Simulation summary

Experiment gives unstrained SiC (15R, R3m) an electron mass of 1 m_e. According to GFN1-xTB (tight binding), 15R-SiC (space group R3m) (sheared by +2.25% between the [0001] and [11-20] axes) (remark: doubtful) has a mean electron effective mass of 0.54 m_e.
According to revTPSS, a freestanding sheet of Ga₂SeS (uniaxial strain ε_xx = -1%, x ∥ shortest lattice vector) has a mean electron effective mass of 0.20 m_e.
At the PW91 level, cubic CaZrO₃ shows a mean electron effective mass of 0.52 m_e.
At the AM05 level, theta-Al₂O₃ shows a mean electron effective mass of 0.38 m_e.
At the r2SCAN level, paraelectric LiTaO₃ (+4.5% isotropic strain within the (0001) plane) shows a mean electron effective mass of 0.63 m_e.
According to PBE+D3, Si₂CO₆ (space group C2) ([010] axis strained uniaxially by -2.4%) has a mean electron effective mass of 0.54 m_e.
According to GLLB-SC, SnGe₄SiN₈ (space group R3m) has a mean electron effective mass of 0.21 m_e.
According to PBE+D3(BJ), demicheleite-(Cl) (BiSCl) (under 6 GPa pressure) has a mean electron effective mass of 1.41 m_e.
According to PBEsol, cubic LaAlO₃ (space group Pm-3m) (-0.5% isotropic strain within the (001) plane) has a mean electron effective mass of 0.52 m_e.
At the PBE level, GeSi₅N₈ (space group Pm) (+1.5% isotropic strain within the (001) plane) shows a mean electron effective mass of 0.46 m_e.
According to PBE, Sr2HgB2O6 (space group R-3m) (-2% biaxial strain in the (0001) plane) has a mean electron effective mass of 0.36 m_e.
According to PBE, MgSnAl₄O₈ (space group F-43m) has a mean electron effective mass of 2.72 m_e.
At the r2SCAN level, AgAlS₂ (space group P3m1) shows a mean electron effective mass of 0.22 m_e.
At the MS2 level, GaBN₂ (space group R3m) (under 10 GPa pressure) shows a mean electron effective mass of 0.43 m_e.
According to r2SCAN, Pb₂HfTiO₆ (space group P4mm) (+0.75% isotropic strain within the (100) plane) (remark: doubtful) has a mean electron effective mass of 0.68 m_e.
According to PBE+D3, MgZn2Te3 (space group Imm2) has a mean electron effective mass of 0.11 m_e.